Calculated properties

With PBEsol, we obtain for TiAu3Zn2 (P4/mmm) a density of states within about 0.2 eV of the Fermi energy of 0.519 states/eV per atom, a spin polarization around the Fermi energy of -1.84 % and a largest atomic spin magnetic moment of 0.576 Bohr magnetons. With r²SCAN, we obtain for a (100)-oriented surface of orthorhombic CaRu₂CP (Cmcm) (5.7 Å film) a density of states within about 0.2 eV of the Fermi energy of 0.687 states/eV per atom. With optB88-vdW, we obtain for a (100)-oriented surface of tetragonal intermetallic BaIrPtGa₂ (P4/nmm) (6.6 Å film) (remark: doubtful) a density of states within about 0.2 eV of the Fermi energy of 0.474 states/eV per atom. With HSE12, we obtain for a (101̄1)-oriented surface of rhombohedral intermetallic IrPd₂Sn₄ (R3̄m) (10.8 Å film) a density of states within about 0.2 eV of the Fermi energy of 0.379 states/eV per atom. Calculations on the (11-20) surface of MgSc2Se (R-3m) (9.0 Å film) with vdW-DF2 yield a density of states within about 0.2 eV of the Fermi energy of 0.960 states/eV per atom. Calculations on tetragonal intermetallic CeAu₄Zn₂ (I4/mmm) with mBEEF yield a density of states within about 0.2 eV of the Fermi energy of 1.097 states/eV per atom, a spin polarization around the Fermi energy of 63.00 % and a largest atomic spin magnetic moment of 0.882 Bohr magnetons. Calculations on Au4Ag (C2/m) with HSE06 yield a density of states within about 0.2 eV of the Fermi energy of 0.229 states/eV per atom. Calculations on a (112̄0)-oriented surface of rhombohedral ordered Hf₀.₅Zr₀.₅As₀.₅P₀.₅ (R3m) (5.5 Å film) with N12 yield a density of states within about 0.2 eV of the Fermi energy of 0.545 states/eV per atom. With PBEsol, we obtain for orthorhombic intermetallic Ti₃AuAl₂ (Cmmm) a density of states within about 0.2 eV of the Fermi energy of 1.010 states/eV per atom. Calculations on a (100)-oriented surface of tetragonal BaMnCoP₂ (barium manganese cobalt phosphide) (I4̄m2) (3.8 Å film) with HSE06 yield a density of states within about 0.2 eV of the Fermi energy of 0.142 states/eV per atom, a spin polarization around the Fermi energy of 100 % and a largest atomic spin magnetic moment of 4.008 Bohr magnetons. With PBEsol, we obtain for a (100)-oriented surface of tetragonal intermetallic Fe₂RhAu (I4/mmm) (5.7 Å film) a density of states within about 0.2 eV of the Fermi energy of 0.846 states/eV per atom, a spin polarization around the Fermi energy of -57.24 % and a largest atomic spin magnetic moment of 3.093 Bohr magnetons. With PBEsol, we obtain for a (101)-oriented surface of tetragonal CaRuB (calcium ruthenium boride) (P4/nmm) (10.6 Å film) a density of states within about 0.2 eV of the Fermi energy of 0.525 states/eV per atom.